Calculated properties

Calculations on the (010) face of orthorhombic Ti2HfSr4O10 (space group Cmcm, orthorhombic) with the study of adsorption in HSE06+D4 (starting from r2SCAN's structures) yield an energy of adsorption of CO from the D4-corrected HSE06 hybrid functional of -0.96 eV.

With the study of adsorption in HSE06+D4 (starting from r2SCAN's structures), we obtain for the (001) surface of Ruddlesden-Popper Ba2PbO4 (space group I4/mmm) (slab: large) an energy of adsorption of CO from the D4-corrected HSE06 hybrid functional of -0.85 eV.

Calculations on the (001) face of monoclinic ReCuNaCl6 (space group P21, monoclinic) (slab: large) with the study of adsorption in HSE06+D4 (starting from r2SCAN+rVV10's structures) yield an energy of adsorption of CO from the D4-corrected HSE06 hybrid functional of -0.76 eV.

Calculations on the (110) surface of chalcopyrite AgAlS2 (space group I-42d) (slab: large) with the study of adsorption in HSE06+D4 (starting from r2SCAN's structures) yield an energy of adsorption of CO from the D4-corrected HSE06 hybrid functional of -0.65 eV.

Calculations on the (0001) face of rhombohedral HfMnO3 (space group R-3, rhombohedral) (slab: large) with the study of adsorption in HSE06+D4 (starting from r2SCAN's structures) yield an energy of adsorption of CO from the D4-corrected HSE06 hybrid functional of -0.43 eV.

With the study of adsorption in HSE06+D4 (starting from r2SCAN+rVV10's structures), we obtain for the (110) surface of AgMg3PdVO4(PO4)2 (space group C2/c) (slab: large) an energy of adsorption of CO from the D4-corrected HSE06 hybrid functional of -0.99 eV.

Calculations on the (100) face of monoclinic V2Ni2CuLiO8 (space group C2/m, monoclinic) (slab: large) with the study of adsorption in HSE06+D4 (starting from r2SCAN+rVV10's structures) yield an energy of adsorption of CO from the D4-corrected HSE06 hybrid functional of -0.73 eV.

With the study of adsorption in HSE06+D4 (starting from r2SCAN+rVV10's structures), we obtain for the (010) face of orthorhombic PdSiSe (space group Pca21, orthorhombic) (slab: large) an energy of adsorption of CO from the D4-corrected HSE06 hybrid functional of -0.78 eV.